## RbCu₂Te₂ (space group I4/mmm, No. 139)
PBEsol results
calculated band-gap energy: 0.00 eV

## Pb₃O₂(SO₄) (space group P2₁/m, No. 11)
r2SCAN+rVV10 results
crystal density: 7.77 g/cm3
energy relative to the most stable decomposition products: 4 meV/atom
cohesive energy: 4.45 eV per atom
experimental value: density = 7.59 g/cm³ (β, monoclinic)